DFT results

According to r2SCAN, Nb7O8 (Cmmm) has a ΔHf of -2.3 eV atom⁻¹.
At the r2SCAN+U level, Ni2O3 (C2/m) shows a ΔHf of -0.9 eV atom⁻¹. Experimentally, Ni2O3 (phase not stated) has a formation enthalpy of -489.5 kJ/mol.
At the PBE level, vacancy-ordered double perovskite Rb2ZrCl6 shows a ΔHf of -2.0 eV atom⁻¹.
At the r2SCAN+rVV10 level, Na2ScInBr6 (C2/m) shows a ΔHf of -1.6 eV atom⁻¹.
According to HSE06, Y2TeSe2 (Immm) has a ΔHf of -2.0 eV atom⁻¹.
According to r2SCAN+D4, C2O2N2S2 (P2_12_12) has a ΔHf of -0.2 eV atom⁻¹.
According to r2SCAN+rVV10, NaMn2Mo2O10H3 (C2/m) has a ΔHf of -1.9 eV atom⁻¹.
According to r2SCAN+U, OsVF6 (R-3) has a ΔHf of -2.3 eV atom⁻¹.
At the r2SCAN+U level, MgNiTc2O6 (R-3) shows a ΔHf of -1.9 eV atom⁻¹.
According to r2SCAN, MnRu2S6 (Pnnm) has a ΔHf of -0.6 eV atom⁻¹.
According to r2SCAN, KIn(CN2)2 (R-3m) has a ΔHf of -0.2 eV atom⁻¹.
According to r2SCAN+rVV10, NaAg3Te (P-3) has a ΔHf of -0.3 eV atom⁻¹.
At the PBE level, FeCoAs (P-62m) shows a ΔHf of -0.1 eV atom⁻¹.
According to r2SCAN+U, BaNiF4 (C2/c) has a ΔHf of -3.2 eV atom⁻¹.
According to HSEsol, Cs2CuTaS4 (Fddd) has a ΔHf of -1.3 eV atom⁻¹.
According to r2SCAN+rVV10, Tl2Ag2HfSe4 (P42/nnm) has a ΔHf of -0.7 eV atom⁻¹.
At the PBE level, ScBe2C2 (P-3m1) shows a ΔHf of -0.3 eV atom⁻¹.
According to r2SCAN, Li2ReO4 (I41md) has a ΔHf of -2.0 eV atom⁻¹.
According to r2SCAN, Li3Co2H9 (P-3m1) has a ΔHf of -0.3 eV atom⁻¹.
According to r2SCAN, Sr4MnO5 (Pmn2_1) has a ΔHf of -2.7 eV atom⁻¹.
According to r2SCAN+U, rhombohedral CrCl3 (R-3) has a ΔHf of -1.4 eV atom⁻¹. When CrCl3 (hexagonal) is measured, the formation enthalpy is -563.2 kJ/mol (298 K).
At the r2SCAN level, Rb3NaSn (R-3m) shows a ΔHf of -0.1 eV atom⁻¹.
According to r2SCAN+U, Cs5Co2F12 (Cmmm) has a ΔHf of -2.6 eV atom⁻¹.
At the PBE level, Tl4SiS4 (I-4) shows a ΔHf of -0.5 eV atom⁻¹.
At the HSE06 level, La2Ta2O7Br2 (C2/m) shows a ΔHf of -3.0 eV atom⁻¹.
At the r2SCAN level, LuZr2Ga3 (Cmcm) shows a ΔHf of -0.7 eV atom⁻¹.
At the r2SCAN level, Ba2Be3O5 (P-3c1) shows a ΔHf of -2.9 eV atom⁻¹.
At the r2SCAN level, ZnSO4·H2O (C2/c) shows a ΔHf of -1.4 eV atom⁻¹. As measured, ZnSO4·H2O (C2/c) has a formation enthalpy of -1301.5 kJ/mol for ZnSO4(H2O), or -1.4988 eV/atom (298 K).
According to r2SCAN, BaSrO2 (P-6m2) has a ΔHf of -2.8 eV atom⁻¹.
According to r2SCANh, Tl2SiS3 (C2/m) has a ΔHf of -0.7 eV atom⁻¹.
At the r2SCAN level, MnPdAs (P-62m) shows a ΔHf of -0.4 eV atom⁻¹.
According to r2SCAN+rVV10, Ta3Co2B3Te (C2/m) has a ΔHf of -0.6 eV atom⁻¹.